Cu₂O(100) with 5.6 bridging OH per 100 Å² (model for the native oxide on copper), reaction O-H* + MoCl5 → O-MoCl4* + HCl at a full inhibitor layer of bis(dimethylamino)dimethylsilane (bound by SiMe2(NMe2)2 + H* → SiC4H12N* + C2H7N; 1.4 per nm²), surface cell area 1.43 nm² by r2SCAN+rVV10 (remark: an unconfirmed saddle) => Bader charge on the reacting O atom in the transition state -1.13 e, Bader charge on the reacting H atom in the transition state 0.51 e, Bader charge on the reacting Mo atom in the transition state 1.89 e, Bader charge on the reacting Cl atom in the transition state -0.61 e